Simulation summary

HISS predicts that a (100) film of BaCdBiF (about 9 Å thick (on the ordered crystal's own axes), with P for the outermost Bi) has a calculated smallest direct gap of 1.101 eV.
LDA gives S2Sc2Se [#71] a calculated smallest direct gap of 1.484 eV.
PBEsol predicts that the (11-20) face of AgAs2AuBa2 [#187] (9.1 Å thick) has a calculated smallest direct gap of 0.462 eV.
HSE06 gives the (11-20) face of CScSeY [#160] (5.4 Å thick) a calculated smallest direct gap of 1.249 eV.